When cubic AsCoNi [F-43m] is calculated with MACE-MPA-0 (machine-learned potential), the lowest optical phonon at the zone centre (negative if imaginary) is 197.3 cm⁻¹. When monoclinic CmS2 [P2_1/m] is calculated with PBEsol+D4, the volume is 18.9 Å³ per atom. When SnH3BCl5NSi [P21/m] is calculated with MACE-MPA-0+D3(BJ) (machine-learned potential), the bulk modulus is 9 GPa. We ran r²SCAN on monoclinic BiNb2Ni [P2_1/m] ((010) biaxial strain, ε∥ = +1%, ε⊥ = 0) and found that its density of states within about 0.2 eV of the Fermi level is 0.826 states/eV per atom, its energy relative to the unstrained cell is 3.140 meV/atom and its mean in-plane stress, positive in tension is 2.593 GPa. When trigonal CaGa2YZn2 [P-3m1] is calculated with SevenNet-l3i5 (machine-learned potential), the formation energy is -0.52 eV per atom. When TaMn2Ga [P4/mmm] (+2.4% biaxial strain in the (001) plane) is calculated with GGA-PBEsol, the density of states within about 0.2 eV of the Fermi level is 0.705 states/eV per atom, the mean Fermi velocity is 2.208 10⁵ m/s, the spin polarisation near the Fermi level is -78.69 %, the largest spin moment on one atom is 1.170 μB, the magnetocrystalline anisotropy (positive for an easy axis) is 0.256 meV/atom and the magnetocrystalline anisotropy per volume (positive for an easy axis) is 3.083 MJ/m³. We ran r²SCAN on Pd3IrGe4 [C2/m] and found that its density of states within about 0.2 eV of the Fermi level is 0.297 states/eV per atom. We ran optPBE-vdW on MgRuCo2C [P4/mmm] (remark: doubtful) and found that its magnetocrystalline anisotropy (positive for an easy axis) is -0.010 meV/atom, its magnetocrystalline anisotropy per volume (positive for an easy axis) is -0.142 MJ/m³ and its orbital moment of the most magnetic element is 0.007 μB.